DFT results

AFQMC, under hydrostatic pressure run on wurtzite BeO [P63mc, hexagonal], structure relaxed at the r²SCAN level (remark: in a supercell of 12 atoms, carried to the infinite crystal by the RPA) finished: bulk modulus = 225 GPa; vs lab value: bulk modulus 224.4 GPa (hexagonal, from single-crystal elastic constants)